{"formula": "Ag2HgGeSeS3", "sg": "Pmn21", "case": "(230) surface", "xc": "r2SCAN", "γ_surf [J/m²]": 0.24}
{"formula": "Ca2InTaO6", "sg": "P21/c", "case": "(001) surface", "xc": "r2SCAN", "γ_surf [J/m²]": 1.32}
{"formula": "CsCl-type NiSi", "case": "(221) surface, nonmagnetic calculation", "xc": "r2SCAN", "γ_surf [J/m²]": 0.53}
{"formula": "CaIn2Bi", "sg": "P4/mmm", "case": "(112) surface", "xc": "r²SCAN+rVV10", "γ_surf [J/m²]": 0.62}
{"formula": "Ni4AlSi3", "sg": "R3", "case": "(2-1-13) surface, nonmagnetic calculation", "xc": "r2SCAN", "γ_surf [J/m²]": 1.25}
{"formula": "chalcopyrite ZnGeSb2", "case": "(102) surface", "xc": "r²SCAN+rVV10", "γ_surf [J/m²]": 0.73}
{"formula": "KPbBP2O8", "sg": "Cc", "case": "(021) surface", "xc": "r2SCAN", "γ_surf [J/m²]": 0.51}
{"formula": "MgNiGe", "sg": "Pnma", "case": "(100) surface, nonmagnetic calculation", "xc": "r2SCAN", "γ_surf [J/m²]": 1.19}
{"formula": "LiTaO2", "sg": "P63/mmc", "case": "(0001) surface", "xc": "r2SCAN", "remark": "may be polar", "γ_surf [J/m²]": 2.16}
{"formula": "YCu4Zn2", "sg": "I4/mmm", "case": "(301) surface", "xc": "r2SCAN", "γ_surf [J/m²]": 1.50}
{"formula": "ScRu2Al", "sg": "Fm-3m", "case": "(110) surface", "xc": "r2SCAN", "γ_surf [J/m²]": 2.03}
{"formula": "Sc2Ti3Ge4", "sg": "P21/c", "case": "(11-3) surface", "xc": "r2SCAN", "γ_surf [J/m²]": 1.67}